{"formula": "LaMg5Sr4", "sg": "P4/mmm, #123", "case": "(101) surface, film 12.0 angstroms in thickness", "xc": "DFT-r2SCAN", "vacuum work function [eV]": 2.9}
{"formula": "CoNi2", "sg": "I41/amd", "case": "(001) surface, 5.2 Å film", "xc": "DFT-PBEsol", "remark": "doubtful", "DOS spin polarization near EF [%]": -80.04}
{"formula": "CaO4Sb2", "sg": "C2/m, #12", "case": "ultrathin sheet, 1L", "xc": "HSE06+D3(BJ)", "calculated minimum direct band gap [eV]": 4.384, "harmonic mean of the directional hole effective masses [m_0]": 0.824}
{"formula": "Al5Ni2Zr", "sg": "C2/m, #12", "case": "Hf atom occupying a Zr lattice site, site fraction 1/4", "xc": "DFT-r2SCAN", "substitution energy E_sub [eV]": 0.4}